Computed values

Pd₂InSb (P6̄m2)
functional: r2SCAN meta-GGA
intensity reflection coefficient at 450 nm: 58 %
intensity reflection coefficient at 550 nm: 58 %
intensity reflection coefficient at 633 nm: 53 %
intensity reflection coefficient at 650 nm: 52 %